With r2SCAN, we obtain for ordered Hf$_{0.5}$Ti$_{0.5}$O$_2$ (Cm) (biaxially strained by +3% in the (010) plane) a longest O–X distance (X = first-shell neighbor) of 2.421 Å and a strain component in the direction normal to (010) of -2.303 %.
Calculations on AgNaH$_2$O$_2$ (Pma2) with PBEsol yield a longest O–X distance (X = first-shell neighbor) of 0.989 Å.